DFT results

Within r²SCAN, Eu:HfO2 in the antipolar Pbca phase, 18.8 cation% Eu, with compensating V_O on 4.69% of O sites (fully relaxed Hf26Eu6O61 supercell, one special quasi-random structure) (remark: not checked against measurements; a more distorted form of the stress-free antipolar phase is lower) is found to have a pseudocubic lattice parameter, shortest axis of 5.117 Å, a pseudocubic lattice parameter bpc, with apc ≤ bpc ≤ cpc of 5.159 Å and a longest edge of the pseudocubic cell of 5.258 Å. A Zn atom (bonded to 4 O; 3.97 Å from the defect) at an O vacancy holding one H (charge +1; as H on metal; the missing O was bonded to 4 Zn; nearest metals Zn at 1.8 Å, Zn at 1.8 Å, Zn at 2.0 Å, Zn at 2.4 Å and Zn at 3.1 Å) in amorphous In-Zn oxide (In:Zn = 1:2) was studied in r²SCAN (remark: not checked against measurements; a learned potential made the glass; without the cell's charged background, about 0.2 eV higher per unit of positive charge; with the core hole its sign may differ), where its initial-state contribution to the Zn 1s binding energy shift from the average over Zn atoms in the defect-free film equals -0.06 eV and its initial-state Zn 1s core-level shift (CLS) from the same atom's binding energy in the pristine structure equals -0.01 eV. An In atom (bonded to 5 O; 2.86 Å from the defect) at an O vacancy holding two H (charge +2; as one H on metal and a hydroxyl; the missing O was bonded to 3 In; nearest metals In at 1.9 Å, In at 2.2 Å, In at 2.7 Å, In at 3.1 Å and In at 3.3 Å) in In-Zn-O in the amorphous phase (In:Zn at. ratio 5:1) was studied in HSE06 on r²SCAN geometries (remark: such values missed their lab check, which had only other elements; a learned potential made the glass), where its ¹¹⁵In NMR quadrupolar coupling parameter C_Q equals -114 MHz. Within GGA-PBEsol, Cu_Al at the CSL interface between NiAl(110) and bcc Ta(110) (1 solute per 0.70 nm², 2:3 surface unit cell match, twist angle 0°, Ta strain 0.1% and 0.1%) (remark: the same calculation in r2SCAN missed its lab check; an idealized interface, with no sites tried inside the Ta; the conductor would break within itself first) is found to have a change in ideal work of separation per segregant atom, Rice-Wang thermodynamic model, segregant on the Ta fracture surface (negative if embrittling) of 1.66 eV. Within DD-r²SCAN, F in an interstitial position neighboring a Sn-for-Ga substitution in monoclinic IGZO in P2/m (no cation disorder, net spin moment per supercell 1 μB in charge state +1 and 0 μB in charge state 0) (remark: one vibration describes it poorly; such values missed their lab check) is found to have an energy of the effective phonon mode at charge +1, 1D configuration coordinate for the +1/0 transition of 21 meV, a Huang–Rhys S of the final charge state 0 after a vertical transition at the geometry of charge state +1 of 66, an energy of the effective phonon mode at charge 0, 1D configuration coordinate for the +1/0 transition of 27 meV and a spectral width of the emission at T = 0 K (e⁻ capture, initial q = +1) of 0.55 eV. Within r²SCAN+rVV10//rev-vdW-DF2, the elementary step Al(CH3CH(CH2)CH3)3F* → Al(CH3CH(CH2)CH3)3* + F* over the Al–Ru-terminated (110) surface of RuAl (remark: this method puts whole depositions too far uphill; the slab's lower magnetic state isn't used) is found to have a reaction energy E_rxn, non-interacting separate adsorbates of -0.27 eV. rock salt-type GaN:Ca,Sn (12.5% Ca, 12.5% Sn, relative to all cations) (fully relaxed Ga36Ca6Sn6N48 supercell, one special quasi-random structure) was studied in r²SCAN+rVV10, where its volume/cation equals 21.68 Å3. trisilylamine adsorbed on GaN(0001), with NH2 on three in four of the top Ga atoms and NH3 on the rest (undissociated, 0.95 molecules/nm²) was studied in r²SCAN+rVV10 (remark: the slab has an unscreened polarization field), where its surface preparation energy (distortion to the adsorption geometry) equals 0.00 eV, its E_def(adsorbate) equals 0.03 eV, its interaction term of the adsorption energy, with adsorbate and surface in their deformed geometries equals -0.54 eV and its nonlocal vdW term of the adsorption energy equals -0.35 eV.